Compound & Symmetry & System & Functional & Remark & Result \\
\hline
orthorhombic ZnMg$_{5}$ & Amm2 & +3% biaxial strain parallel to (100) & r²SCAN & - & density of states N(E) averaged over approximately E$_{F}$ ± 0.2 eV 0.323 states/eV per atom; strain energy 10.78 meV/atom; mean in-plane stress σ$_{∥}$ (positive = tensile) 2.507 GPa \\
MnCo7 & Fm-3m & +2% biaxial strain in the (001) plane & GGA-PBEsol & - & density of states N(E) averaged over approximately E$_{F}$ ± 0.2 eV 1.483 states/eV per atom; spin polarisation near the Fermi level -22.91 %; largest local spin magnetic moment μ$_{spin}$ 2.048 Bohr magnetons; magnetocrystalline anisotropy energy (positive for an easy axis) 0.001 meV/atom; MCA energy density (+ easy axis, − easy plane) 0.020 MJ/m³; m$_{L}$ (most magnetic element) 0.019 Bohr magnetons \\
rhombohedral Al$_{3}$Cu$_{3}$Ag & R3m & - & WC & - & density of states N(E) averaged over approximately E$_{F}$ ± 0.2 eV 0.301 states/eV per atom \\
SrNiPb2 & Cmcm & at 1.5 GPa & GGA-PBEsol & - & density of states N(E) averaged over approximately E$_{F}$ ± 0.2 eV 0.587 states/eV per atom \\
orthorhombic GaBNSb & Cmm2 & with the lattice vectors of GaBNAs & r2SCAN+D3(BJ) & - & density of states N(E) averaged over approximately E$_{F}$ ± 0.2 eV 0.055 states/eV per atom \\
Au2Cu3NiSn2 & Amm2 & - & MS-PBEl & - & density of states N(E) averaged over approximately E$_{F}$ ± 0.2 eV 0.404 states/eV per atom \\
tetragonal PbAlMn & P4/nmm & - & TASK & - & density of states N(E) averaged over approximately E$_{F}$ ± 0.2 eV 0.434 states/eV per atom; spin polarisation near the Fermi level -42.66 %; largest local spin magnetic moment μ$_{spin}$ 3.492 Bohr magnetons \\
Au4CuGa & Cmmm & - & HSE & doubtful: it relaxed to a cell whose proportions differ from the given one's by over 8% & density of states N(E) averaged over approximately E$_{F}$ ± 0.2 eV 0.235 states/eV per atom \\